First-principles data

harmonic transition-state theory on optB88-vdW//rev-vdW-DF2 predicts that the elementary step HCOOH* → CHOH* + O* on F-covered Mo(110) with 10.7 preadsorbed F atoms per nm² (1.12 nm² cell) (remark: the same calculation in rev-vdW-DF2 missed its lab check on clean surfaces' barriers; the layer has a lower arrangement that the search missed; the layer rearranges into a higher form than its reference, and a lower one may exist; the barrier may be far too high, as the top wasn't joined to the reactant; any barrier to entering the layer is left out; no saddle, as the path falls straight to the products) has a log10 of the reactive sticking coefficient at 300 °C, neglecting site blocking by the layer of 0.0.